r2SCAN gives orthorhombic LaCuGa [Imm2, #44] (at the lattice parameters of LaPdGa) an average nearest-neighbour interatomic distance of 2.783 Å and an average of the 3 shortest interatomic distances from the Cu site of 2.634 Å.
r2SCAN gives tetragonal ordered Ga₀.₂₅Al₀.₇₅As₀.₅Sb₀.₅ [P-4m2, #115] (at the lattice parameters of GaAl₃P₂Sb₂) an average nearest-neighbour interatomic distance of 2.498 Å and an average of the 4 shortest interatomic distances from the As site of 2.454 Å.
r2SCAN predicts that hexagonal Y₂CN₂O₂ [P6₃/mmc, #194] (uniaxial ε_[0001] = +2.25%, ε⊥ = 0) has an average nearest-neighbour interatomic distance of 1.801 Å, a minimum first-shell distance around O of 2.229 Å and a largest O–ligand distance in the first coordination shell of 2.346 Å.
PBEsol gives triclinic CuAl₅ [P-1, #2] (at the lattice parameters of AgAl₅) an average nearest-neighbour interatomic distance of 2.776 Å and an average of the 12 shortest interatomic distances from the Cu site of 2.814 Å.
r2SCAN predicts that orthorhombic aluminum monoxide (AlO) [Immm, #71] (at the lattice parameters of GaO) has an average nearest-neighbour interatomic distance of 1.882 Å and an average of the 4 shortest interatomic distances from the Al site of 1.974 Å.
r2SCAN gives tetragonal Zr₅Co [P4/mmm, #123] (+3% [100]/[001] shear strain) an average nearest-neighbour interatomic distance of 2.925 Å, a minimum first-shell distance around Zr of 2.704 Å and a largest Zr–ligand distance in the first coordination shell of 3.244 Å.
PBEsol predicts that A15 vanadium-gallium (at the lattice parameters of V₃Al) has an average nearest-neighbour interatomic distance of 2.446 Å and an average of the 12 shortest interatomic distances from the Ga site of 2.656 Å.
PBEsol predicts that trigonal Ga₂BP₃ [P3m1, #156] (at the lattice parameters of Ga₂BAs₃) has an average nearest-neighbour interatomic distance of 2.238 Å and a mean radius of the first coordination shell around the phosphorus site of 2.325 Å.
rev-vdW-DF2 predicts that rhombohedral AsSeBr [R3m, #160] (at the lattice parameters of SbSeBr) has an average nearest-neighbour interatomic distance of 2.767 Å and an average of the 6 shortest interatomic distances from the As site of 2.802 Å.
r2SCAN gives orthorhombic BaCdF₄ [Cmcm, #63] (at the lattice parameters of BaMgF₄) an average nearest-neighbour interatomic distance of 2.210 Å and an average of the 6 shortest interatomic distances from the Cd site of 2.147 Å.
PBEsol gives orthorhombic CaMgRh₂O₂ [Fmmm, #69] (remark: doubtful) an average nearest-neighbour interatomic distance of 2.024 Å, a lattice constant a of 7.056 Å, a lattice parameter b of 8.067 Å and an average of the 2 shortest interatomic distances from the O site of 1.963 Å.
r2SCAN gives orthorhombic Ta₃Rh₅ [Amm2, #38] (at the lattice parameters of Mo₃Rh₅) an average nearest-neighbour interatomic distance of 2.651 Å and an average of the 12 shortest interatomic distances from the Ta site of 2.730 Å.
r2SCAN gives monoclinic AuAsO₄ [C2/c, #15] (at the lattice parameters of AuPO₄) an average nearest-neighbour interatomic distance of 1.744 Å.
r2SCAN gives tetragonal AgCu₂SbTe₄ [I-42m, #121] (at the lattice parameters of AgCu₂AsTe₄) an average nearest-neighbour interatomic distance of 2.580 Å and an average of the 4 shortest interatomic distances from the Sb site of 2.776 Å.
HSE06 predicts that Ti2N2O [C2/m] (on the lattice of Hf2N2O) has an average nearest-neighbour interatomic distance of 1.852 Å and an average of the 6 shortest interatomic distances from the Ti site of 2.170 Å.
r2SCAN predicts that tetragonal Sr₂GaPO₆ [I4/m, #87] (at the lattice parameters of Sr₂GaSbO₆) has an average nearest-neighbour interatomic distance of 2.004 Å and an average of the 6 shortest interatomic distances from the P site of 1.816 Å.
r2SCAN predicts that tetragonal MgSc₃Cu₂ [P4/mmm, #123] (at the lattice parameters of MgSc₃Ru₂) has an average nearest-neighbour interatomic distance of 2.837 Å and an average of the 8 shortest interatomic distances from the Cu site of 2.787 Å.
r2SCAN gives AcHgO6I [P312] (+3% biaxial strain in the (0001) plane, other dimensions held) an average nearest-neighbour interatomic distance of 2.040 Å, a minimum first-shell distance around Hg of 2.407 Å and a largest Hg–ligand distance in the first coordination shell of 2.407 Å.
r2SCAN predicts that V5Ru [Cmmm] (+1.5% biaxial strain in the (100) plane, other dimensions held) has an average nearest-neighbour interatomic distance of 2.584 Å, a minimum first-shell distance around V of 2.582 Å and a largest V–ligand distance in the first coordination shell of 3.058 Å.
r2SCAN predicts that Cu2HgSnS4 [I-42m] (+1.5% biaxial strain in the (001) plane, other dimensions held) has an average nearest-neighbour interatomic distance of 2.383 Å, a minimum first-shell distance around S of 2.334 Å and a largest S–ligand distance in the first coordination shell of 2.598 Å.
r2SCAN predicts that tetragonal CuAgHgSnS₄ [I-4, #82] ((001) in-plane biaxial strain of +2.25%, no out-of-plane cell relaxation) has an average nearest-neighbour interatomic distance of 2.415 Å, a minimum first-shell distance around Sn of 2.463 Å and a largest Sn–ligand distance in the first coordination shell of 2.463 Å.
PBEsol gives rhombohedral ordered SnS₀.₂Se₀.₆Te₀.₂ [R3m, #160] (at the lattice parameters of Pb₅SSe₃Te) an average nearest-neighbour interatomic distance of 2.943 Å and an average of the 6 shortest interatomic distances from the Sn site of 3.071 Å.
PBEsol predicts that orthorhombic ordered PbS₀.₇₅Se₀.₂₅ [Pmmn, #59] (at the lattice parameters of Hg₄S₃Se) has an average nearest-neighbour interatomic distance of 2.888 Å and an average of the 4 shortest interatomic distances from the Pb site of 2.925 Å.
PBEsol gives tetragonal WRh [P4/nmm, #129] (at the lattice parameters of WAg) an average nearest-neighbour interatomic distance of 2.760 Å and an average of the 12 shortest interatomic distances from the Rh site of 2.851 Å.